First-principles data

optB88-vdW//rev-vdW-DF2 gives the reaction SiH2I2* → SiH2I* + I* on Si-terminated MnP-type RhSi(011) (axes b < a < c) (remark: not checked against measurements) a reaction energy (each species adsorbed separately) of -1.50 eV.

RPBE//r2SCAN+rVV10 gives the reaction Ru(HCOO)* + HCOOH(g) → Ru(HCOO)2* + 0.5 H2(g) at the added Ru atom (originally bonded to 3 Ru) on Ru(0001) with one atom added on the surface (periodic surface cell, 1.57 nm² in area) (remark: not checked against measurements; its electronic state is in doubt) a reaction energy of the ligand's uptake of -0.32 eV.

r2SCAN-D4/SMD//B3LYP-D4 predicts that the aqueous cleavage of the Zn-O bond of Zn(OH)(H2O)2-OGa(OH)2(H2O) (a cluster model of an oxide of In, Ga, Zn or Sn, such as IGZO or ITO) by oxalic acid (3 additional explicit water molecules, 1 M etchant, pathway in which the metal first binds the incoming group) (remark: this method missed its lab check; in ωB97M-V/SMD it lies below a neighboring minimum, so is no barrier from that side; a structure keeps a stray imaginary mode; includes the metal's uptake of water; the metal may hold too few waters; forms with a further bridge, which can be much lower, were left out) has a Gibbs energy of the third transition state relative to the separated reactants (H transfer, 25 °C) of -75.6 kJ/mol.

PBEsol ΔSCF on r2SCAN+rVV10 geometries gives a Xe atom (no bond to the surface) of reacted XeF2 (split into Xe (with no bond to the surface), F (on Si) and CH3F (with CH3 from the slab, with no bond to the surface)) on α-cristobalite SiO2(101) with OSiMe3 and OH coverages of 2.4 and 2.4 nm⁻² (surface coverage 0.61 nm⁻²) (remark: not checked against measurements; one of several forms of this termination; other products may be lower) a core-level Xe 3d5/2 binding-energy shift (relative to Xe bonded to 2 F in gaseous XeF2) of -4.33 eV.